crystal & symmetry & case & theory & result \\
\hline
Nb$_4$Ba$_5$O$_{15}$ & P$\bar{3}$m1, trigonal & vanadium substitutional on Nb (6-fold site), substituted fraction x = 1/4 & DFT-r2SCAN & cell length a 5.778 angstrom; c-axis length 11.77 angstrom; mean dopant–neighbour distance over the 6 closest atoms 1.958 angstrom; change in average atomic volume -1.243 % \\
V6MoFe & P4/mmm & - & DFT-r2SCAN & cell length a 4.178 angstrom; c-axis length 5.955 angstrom \\